Computed values

| crystal | functional | remark | nearest Al neighbor distance in the transition-state geometry of the most favorable hop [Å] | saddle-point height over the outermost atom of the clean surface, lowest-energy hopping path [Å] | magnitude of the adatom's Hirshfeld magnetic moment (spin only) at the easiest hop's transition state [μB] |
|---|---|---|---|---|---|
| a single W adatom on Al(111) with Mg in a quarter of its top layer | r²SCAN+rVV10 | functionals disagree on its spin; the added element's arrangement is assumed | 2.36 | 1.34 | 2.07 |